First-principles data

reaction of adsorbed H$_{2}$O with adsorbed Cl to form adsorbed HCl and OH on the Si-terminated (210) surface of HfSi (lattice constants b < c < a) / rev-vdW-DF2 (remark: this method missed its lab check; freeing the products takes more than this barrier; no saddle was found on the path; a reactant or product has no intact minimum) / energy of the proposed path's top above the separately adsorbed reactants: 1.16 eV
NiHCl* + H* -> NiCl* + H$_{2}$* step on the Al-terminated NiAl(100) slab / rev-vdW-DF2 (remark: this method missed its lab check; no saddle was found on the path) / energy of the proposed path's top above the separately adsorbed reactants: 1.22 eV